Simulation summary

GaAgCa<sub>2</sub>(010) surface (space group Amm2), 4.1 Å slab by DFT-PBE (remark: doubtful: it includes the strain energy of another functional's geometry) => surface energy 0.82 J/m²
HSnPO3 (space group Cc), sheet, 1 layer by rev-vdW-DF2 => cleavage energy 0.29 J/m²
GaN (space group Cmc21), Zn substituting for Ga, under -1.2% of biaxial strain in the (11-20) plane, 1 in 16 by DFT-PBEsol => calculated widest gap near the Fermi level 1.913 eV, calculated gap between filled and empty levels 0.000 eV; vs expt.: undoped GaN (2H, P63mc): band gap = 3.39 eV (direct)
ordered In<sub>0.8</sub>Al<sub>0.2</sub>P<sub>0.8</sub>Sb<sub>0.2</sub> (space group Cm) by MACE-MPA-0 (machine-learned potential) => formation energy -0.25 eV per atom
rammelsbergite (NiAs<sub>2</sub>) (space group Pnnm), (100)-oriented surface, 7.0 Å slab by MACE-MPA-0 (machine-learned potential) => surface energy 1.16 J/m²
cubic Laves phase Al<sub>2</sub>Sc, neutral aluminum vacancy defect (v<sub>Al</sub>), in the scandium-rich limit, using a cell of 24 atoms by PET-MAD-S 1.6 (machine-learned potential) => formation energy 1.00 eV
TaWMo2S8 (space group Pmm2), neutral S-on-Mo antisite (site 2 of 2), 24-atom cell, from the pure elements by PET-MAD-S 1.6 (machine-learned potential) (remark: doubtful: it includes the strain energy of another functional's geometry) => formation energy 6.03 eV
ZnMg<sub>2</sub>O<sub>3</sub> (space group P-6m2), gold replacing magnesium (Au<sub>Mg</sub>) (site 3 of 3), 1/16 substitution by HSE06@PBE (remark: doubtful) => calculated widest gap near the Fermi level 1.722 eV